formula  system  functional  remark  transition-state energy relative to the adsorbed reactant [eV]
Rh(CH2CHCH2)(CO)2(a) → Rh(CO)2(a) + CH2CHCH2(a) on Rh(111) precovered with 6.0 × 10¹⁴ NH/cm²  surface cell area 1.01 nm²  RPBE//rev-vdW-DF2  the layer rearranges into a higher form than its reference, and a lower one may exist; the barrier may be too high, as the path starts above the reactants' lowest state; DFT didn't follow the whole path  1.73
the reaction Mo(CH2CHCH2)Cp(CO)2* → Mo(CH2CHCH2)(CO)2* + (Cp)* on Mo(321) precovered with 10.8 NH per nm²  1.67 nm² cell  rev-vdW-DF2  this method missed its lab check on clean surfaces' barriers; an adsorbed state may be short-lived; it may split as it lands; the path may rise further; only an estimate, as no saddle converged  1.91